Computed values

Cu₆LiGe (P6̄m2) by DFT (LDA) → DOS within ~0.2 eV of EF 0.279 states/eV per atom
W₂TaCN₂ (Amm2) by LDA (VWN) → DOS within ~0.2 eV of EF 0.336 states/eV per atom
VW (Fd-3m) by DFT (LDA) → DOS within ~0.2 eV of EF 0.829 states/eV per atom, Fermi velocity averaged over the Fermi surface 5.506 10⁵ m/s
Co₂MnGd₂ (Immm) by HISS (remark: not the ground state; doubtful: it relaxed to a cell whose proportions differ from the given one's by over 8%) → DOS within ~0.2 eV of EF 0.525 states/eV per atom, spin polarization near EF 25.07 %, largest atomic spin magnetic moment 7.142 Bohr magnetons